Simulation summary

r²SCAN run on MgScInS4 in Imma finished: one-dimensional rms displacement of Mg atoms at 298 K = 0.109 Å, one-dimensional rms displacement of Sc atoms at 298 K = 0.096 Å, one-dimensional rms displacement of In atoms at 298 K = 0.093 Å, one-dimensional rms displacement of S atoms at 298 K = 0.094 Å
r²SCAN run on Ta3Ge in I-4 finished: one-dimensional rms displacement of Ta atoms at 298 K = 0.064 Å, one-dimensional rms displacement of Ge atoms at 298 K = 0.067 Å
r2SCAN+rVV10 run on rubidium gold bromide RbAuBr3 in C2/m, No. 12 finished: one-dimensional rms displacement of Rb atoms at 298 K = 0.226 Å, one-dimensional rms displacement of Au atoms at 298 K = 0.147 Å, one-dimensional rms displacement of Br atoms at 298 K = 0.194 Å
r2SCAN+rVV10 run on ilmenite-type TlSbO3 in R-3 finished: one-dimensional rms displacement of Tl atoms at 298 K = 0.129 Å, one-dimensional rms displacement of Sb atoms at 298 K = 0.094 Å, one-dimensional rms displacement of O atoms at 298 K = 0.112 Å